a-InGaZnO4 at a low density of 5.53 g/cm³, O atom (bonded to 1 In, 1 Ga and 2 Zn; 3.38 Å from the defect) at interstitial H (charge -1; as H on metal; nearest metals Zn at 1.6 Å, In at 2.0 Å, Zn at 3.2 Å, Zn at 3.3 Å and In at 3.7 Å)
functional: HSE06 on r2SCAN geometries
remark: such values missed their lab check; a learned potential made the glass; usually not the lowest form at this charge
¹⁷O quadrupolar coupling constant C_Q: -2.35 MHz